Calculated properties

## CsRh2P2 in I4/mmm
r2SCAN+rVV10 results
energy of formation: -0.86 eV per atom

## PbGa3Cd2Ba5 in P-6m2
r2SCAN results
energy of formation: -0.53 eV per atom

## YCI in C2/m
r2SCAN+rVV10 results
energy of formation: -1.05 eV per atom

## Tl6ZnS4 in P63mc
r2SCAN+rVV10 results
energy of formation: -0.44 eV per atom

## Cu3Nd4Sb4As4 in P-42m
r2SCAN results
energy of formation: -0.90 eV per atom

## MoTaHf in Imma
PBEsol results
energy of formation: -0.11 eV per atom

## TiNaKO3 in C2/c
r2SCAN results
energy of formation: -2.68 eV per atom

## CaZnSi in P63/mmc
r2SCAN results
energy of formation: -0.53 eV per atom

## HgLu2O2Cl4 in P-3m1
r2SCAN results
energy of formation: -2.50 eV per atom

## TiLi8S6 in P6_3cm
r2SCAN results
energy of formation: -1.51 eV per atom

## SbCl3 in R-3
r2SCAN+D4 results
energy of formation: -1.05 eV per atom
lab value: SbCl3 (Pnma): formation enthalpy -382 kJ/mol, or -0.989 eV/atom (298 K)

## Bi2S3 in Pnma
r2SCAN+rVV10 results
energy of formation: -0.43 eV per atom
lab value: Bi2S3 (bismuthinite, Pnma): formation enthalpy -34.2 kcal/mol

## Ga8CoTi2 in P4/mmm
r2SCAN results
energy of formation: -0.33 eV per atom

## ordered Ga0.5Al0.5N in P3m1
HSE06 results
energy of formation: -1.03 eV per atom

## chalcopyrite ZnSiP2 in I-42d
HSE06 results
energy of formation: -0.39 eV per atom
lab value: formation enthalpy -0.321 eV/atom

## ReWLa in Imma
r2SCAN results
energy of formation: 0.29 eV per atom